First-principles data

| formula | space group | functional | result |
|---|---|---|---|
| triclinic Fe3CoBaO7 | No. 1 | r2SCAN+U | density 4.99 g cm⁻³ |
| cubic Cr2MnSe4 | No. 227 | r2SCAN+rVV10 | density 5.28 g cm⁻³; energy relative to competing phases -29 meV/atom; cohesion energy 4.00 eV atom⁻¹ |